Sr2NiO3Cl, (100) film, about 8 Å thick, with V for the outermost Ni
functional: HSE06
maximum local spin moment: 1.655 μB

TlCuS (thallium copper sulfide) (space group P4/nmm, tetragonal), freestanding sheet, 1L
functional: HSE06
ionisation energy: 3.62 eV

NaAlSn2O6 (sodium aluminum tin oxide) (space group R3, rhombohedral)
functional: HSE06
mh* (harmonic average over directions): 2.960 m₀

CuO (space group I4/m), (100) surface, 10.3 Å film
functional: WC
remark: doubtful: it includes the strain energy of another functional's geometry
E_surf: 0.72 J m⁻²

N2SiZn (space group R3m, rhombohedral), neutral Si self-interstitial (Si_i), 28-atom simulation cell
functional: r2SCAN+rVV10
calculated largest eigenvalue gap in the neighborhood of the Fermi level: 1.663 eV
calculated energy of the lowest unoccupied state relative to the highest occupied state: 1.663 eV

Co5Pt2Pd intermetallic (space group I4/mmm, tetragonal), Co-site Ru (Ru_Co) (next to 6 Co, 2 Pd and 4 Pt), 1 out of 20
functional: r²SCAN
remark: doubtful: the cells may differ in a second way, such as a distortion that only some of them made, so their differences needn't come from the stated change
lattice parameter a: 5.292 angstrom
c: 7.371 angstrom
ΔV/V (per-atom volumes): 0.379 %

YZn2Al2 (space group I4/mmm)
functional: r²SCAN
lattice parameter a: 4.079 angstrom
c: 10.91 angstrom

Bi5Sb7 (bismuth antimonide), (010) thin film, thickness ≈ 13 Å, indexed as {11-20} in the underlying hexagonal cell
functional: HSE06
calculated minimum direct energy gap: 0.542 eV

UAu2Sn intermetallic (space group R-3m, rhombohedral), Sn-site Ga (Ga_Sn), 1 out of 8
functional: r²SCAN
remark: doubtful: the cells may be in different spin or electronic states, so their differences needn't come from the stated change
density of states within about 0.4 eV of the Fermi energy: 0.598 states/eV per atom
maximum local spin moment: 2.534 μB

Ca2MnBr6, neutral Br vacancy (next to 3 Ca) in a sheet, 27-atom cell, from the pure elements
functional: MACE-MPA-0 (machine-learned potential)
defect formation enthalpy ΔHf: 2.99 eV

GeP (space group R-3m, rhombohedral), freestanding sheet, 3-layer slab
functional: MS1
CBM depth below vacuum: 4.56 eV

4H-CSi, Si-site Au (Au_Si) (site 2 of 2), 1 out of 16
functional: HSE06
remark: doubtful: it includes the strain energy of another functional's geometry
energy of substitution: 6.93 eV